DFT results

Within PBEsol, Co substituting for Ir in IrO2 [P42/mnm] (12.5% Co) is found to have an electronic DOS in a window of about ±0.4 eV centered on the Fermi energy of 0.513 states/eV per atom. The neutral As vacancy (site 1 of 2) in monoclinic Al4NAs3 [C2, no. 5] (48-atom host supercell) was studied in PBEsol, where its electronic DOS in a window of about ±0.4 eV centered on the Fermi energy equals 0.092 states/eV per atom. the tetragonal Zr4PtSi (101) surface [P4/mcc, no. 124] (8.3-Å-thick slab) was studied in mBEEF (remark: doubtful: it includes the strain energy of another functional's geometry), where its γ_surf equals 1.80 J m⁻². The (001) surface of HfPdAu2 [Pmmn] (10.0 Å film) was studied in HSE06, where its electronic DOS in a window of about ±0.2 eV centered on the Fermi energy equals 0.422 states/eV per atom. Within r2SCAN, the monoclinic MgCd2Te3 (010) surface [Cc, no. 9] (13.7-Å-thick slab) is found to have a computed band gap of 2.09 eV. the tetragonal Hf4AlP (101) surface [P4/mcc, no. 124] (6.1-Å-thick slab) was studied in PBEsol, where its computed band gap equals 0.00 eV. Within HISS, the triclinic Rh2Pd13 (100) surface [P-1, no. 2] (9.0-Å-thick slab) is found to have a computed band gap of 0.00 eV. Within r2SCAN, a Sb atom occupying a Nb lattice site in a sheet of HfNb2Se6 (on 1 of 6 sublattice sites) is found to have an electronic DOS in a window of about ±0.4 eV centered on the Fermi energy of 0.377 states/eV per atom. Within r2SCAN, Ni substituting for Fe in FeCoPt2 [Cmmm] (1 in 8) is found to have a cell length a of 5.421 angstrom, a cell length b of 7.424 angstrom, a c of 2.707 angstrom, a doped-site bond distance d_avg, averaged over the 12 nearest neighbours of 2.671 angstrom and a ΔV_atom/V_atom of -0.313 %. A neutral F interstitial defect in trigonal Bi2InSb3Te9 [P3m1, no. 156] (45-atom supercell, referenced to the pure elements) was studied in r2SCAN+rVV10, where its formation energy equals -2.42 eV. Within LDA, orthorhombic La2NiN2 [Fmmm, no. 69] is found to have a computed band gap of 0.00 eV. orthorhombic HfZrTi2As2 [Cmcm, no. 63] was studied in r2SCAN, where its ΘD (elastic) equals 393.0 K. The (010) surface of ScAgF4 [P21/c] (12.9 Å film) was studied in PBEsol, where its γ_surf equals 0.51 J m⁻². the orthorhombic Sc2Ag2Al (110) surface [Cmmm, no. 65] (8.4-Å-thick slab) was studied in PET-OMat-S (machine-learned potential), where its γ_surf equals 1.32 J m⁻². Within PBEsol, the rhombohedral SrLaTeSe (11-20) surface [R3m, no. 160] (6.6-Å-thick slab) is found to have a work function Φ of 2.69 eV. Within HISS, an Au atom occupying a Pd lattice site in tetragonal Ta3Pd2 [I4/mmm, no. 139] (doped with 10% gold) is found to have an electronic DOS in a window of about ±0.4 eV centered on the Fermi energy of 0.501 states/eV per atom. tetragonal Hf7C2N5 [I4/mmm, no. 139] was studied in AM05, where its electronic DOS in a window of about ±0.4 eV centered on the Fermi energy equals 0.246 states/eV per atom. Within HSE06, the neutral Rb vacancy in trigonal Rb2LiTiCl6 [P-3m1, no. 164] (30-atom host supercell) is found to have a computed largest spacing between adjacent energy levels near the Fermi level of 1.974 eV, a computed energy of the lowest unoccupied state relative to the highest occupied state of 0.000 eV, a net magnetic moment of the simulation cell (spin only) of 2 Bohr magnetons and a largest on-site spin moment of 0.618 Bohr magnetons. A neutral Ti interstitial in YTiSi2O7 [C2] (33-atom cell) was studied in PBEsol, where its net magnetic moment of the simulation cell (spin only) equals 5 Bohr magnetons and its largest on-site spin moment equals 1.058 Bohr magnetons. Ir substituting for Ni in Ni3Si [Pm-3m] (1 in 24) was studied in r2SCAN, where its cell length a equals 3.483 angstrom, its doped-site bond distance d_avg, averaged over the 12 nearest neighbours equals 2.511 angstrom and its ΔV_atom/V_atom equals 1.646 %. Within HSE06, orthorhombic ordered Sr2Al2.5Ga0.5 [Amm2, no. 38] is found to have a volume per atom of 30.1 Å^3/atom. Within r2SCAN, the hexagonal MnFeSi (10-10) surface [P-62m, no. 189] (21.8-Å-thick slab) is found to have a γ_surf of 2.29 J m⁻². Within HSE06, a Sn atom occupying a Sb lattice site in hexagonal NaGeSb [P63mc, no. 186] (on 1 of 8 sublattice sites) is found to have a computed energy of the lowest unoccupied state relative to the highest occupied state of 0.000 eV. Within PBEsol, the triclinic CaSbO4 (110) surface [P-1, no. 2] (11.4-Å-thick slab) is found to have an E_vac − E_CBM of 3.81 eV.